First-principles data

When a Zn atom (bonded to 4 O; 2.81 Å from the defect) at an O vacancy (charge +2; the missing O was bonded to 2 In and 1 Ga; nearest metals In at 2.6 Å, In at 2.6 Å, Zn at 2.8 Å, In at 2.9 Å and Ga at 3.1 Å) in non-crystalline InGaZnO4 formed by cooling at 270 kelvin per picosecond is calculated with r2SCAN (remark: not checked against measurements; a learned potential made the glass; without the cell's charged background, about 0.2 eV higher per unit of positive charge; with the core hole its sign may differ), the initial-state Zn 1s binding-energy shift (relative to its element's mean in the defect-free film) is 0.33 eV and the initial-state Zn 1s binding-energy shift (relative to the same atom without the defect) is 0.27 eV.